Formula, Symmetry, Theory, Remark, Formation energy per atom [eV atom⁻¹]
Ti4IrAu, P4/mmm, r2SCAN+SOC, doubtful: it includes the strain energy of another functional's geometry, -0.6
Al2MgGeN4, "I-42m, tetragonal", DFT (PBEsol), -, -1.0
Be3HgTe3S, R3m, DFT (PBEsol), -, -0.3
SnPb4Te5, "I4/mmm, tetragonal", r2SCAN+rVV10, -, -0.4
Pb2NaLiBrCl5, "P1, triclinic", PET-OMat-S+D3(BJ) (machine-learned potential), -, -1.6
InAg2Au, "I4/mmm, tetragonal", PET-OMat-S (machine-learned potential), -, -0.1
Al7Ni4Co3, "P4mm, tetragonal", DFT (r2SCAN), -, -0.6
CsSnSe3, P-1, DFT (r2SCAN), -, -0.8
Ag2InGaGeO6, C2, revTPSS, doubtful: it includes the strain energy of another functional's geometry, -1.2
PrTeCl, "P4/nmm, tetragonal", MS0, -, -2.1
Cu2SrAsSb, "P4/nmm, tetragonal", SevenNet-0 (machine-learned potential), -, -0.5
Zn4TaZr5, "P4/mmm, tetragonal", hybrid DFT (HSE06), doubtful: it includes the strain energy of another functional's geometry, -0.2
Zn6AuCuIr4, "C2/m, monoclinic", DFT (PBEsol), doubtful: it relaxed to a cell whose proportions differ from the given one's by over 8%, -0.2
Te4O9, "R-3, rhombohedral", rVV10, -, -1.1
IrRh5Pt4, P4/mmm, SevenNet-l3i5 (machine-learned potential), -, 0.0
SnCd4Ge3As8, "C2, monoclinic", DFT (r2SCAN), -, -0.2